PBEsol run on BiSbSTe2 in Cm (remark: doubtful: the gap is so narrow that the bands may be inverted) finished: harmonic average of the effective mass of holes over crystal directions = 0.174 m_e